Task: estimate the DFT-PBEsol result for SrMg3ZnO5 (Cm, no. 8) (remark: doubtful: the cell and its end members may not have kept one structure).
Answer: formation energy referenced to the C2/m phases of SrMg4O5 and SrZn4O5 -12.83 meV atom⁻¹

Task: estimate the DFT-PBEsol result for SrMg2Zn2O5 (C2/m, no. 12) (remark: doubtful: the cell and its end members may not have kept one structure).
Answer: formation energy referenced to the C2/m phases of SrMg4O5 and SrZn4O5 -24.89 meV atom⁻¹